Compound	Symmetry	Theory	Result	observed
Mg3 N2	R$\bar{3}$c, No. 167	HSE	calculated band gap 2.31 eV	Mg3 N2 (anti-bixbyite, Ia-3): band gap = 2.8 eV
Al1 Cr1 Cu2 O4	P$\bar{3}$m1, No. 164	r²SCAN+U	magnitude of the Al quadrupole coupling constant 4.28 MHz; highest-frequency Al NQR line 1.28 MHz; EFG V$_{zz}$ (Cr) 0.93 ×10²¹ V/m²; (V$_{xx}$ − V$_{yy}$)/V$_{zz}$ at the Cr site 0.41; magnitude of the Cr quadrupole coupling constant 3.38 MHz; highest-frequency Cr NQR line 1.74 MHz	-
Li2YAcTe4	P2/m	r²SCAN+rVV10	average Bader charge of Li 0.91 e; average Bader charge of Y 1.88 e; average Bader charge of Ac 1.88 e; average Bader charge of Te -1.39 e	-
Ag3 Rh1 Sn4 Sr2	P$\bar{4}$m2, No. 115	r²SCAN	width of the energy range where the principal components of Re ε differ in sign 0.00 eV; absorptive part ε$_{2}$ of the interband dielectric function averaged from 800 to 2500 nm 34	-